{"formula": "V5Ga2Si", "sg": "Fmmm", "case": "Si_Ga (q = 0), 32-site supercell", "xc": "DFT-r2SCAN", "mean outward shift of the defect site's first shell of neighbours [Å]": -0.046, "largest shift of a host atom [Å]": 0.082}
{"formula": "Fe15Co", "sg": "Pm-3m", "case": "V_Fe (q = 0) (site 3 of 4), 32-site supercell", "xc": "DFT-PBEsol", "mean outward shift of the defect site's first shell of neighbours [Å]": -0.064, "largest shift of a host atom [Å]": 0.064}
{"formula": "HfWZn4", "sg": "F-43m", "case": "V_Zn (q = 0), 24-site supercell", "xc": "DFT-r2SCAN", "mean outward shift of the defect site's first shell of neighbours [Å]": -0.117, "largest shift of a host atom [Å]": 0.138}
{"formula": "Ga3AlP3As", "sg": "Pmm2", "case": "neutral Al vacancy (next to 2 As and 2 P), 32-atom cell", "xc": "DFT-r2SCAN", "mean outward shift of the defect site's first shell of neighbours [Å]": -0.040, "largest shift of a host atom [Å]": 0.114}